Calculated properties

amorphous InGaZnO4 of low density (5.24 g/cm³), Ga atom (bonded to 4 O at 1.83 to 1.86 Å), defect-free, quenched sample 2 by r2SCAN with semicore states (remark: such values missed their lab check; a learned potential made the glass) => nuclear quadrupole coupling constant C_Q of ⁷¹Ga 13.8 MHz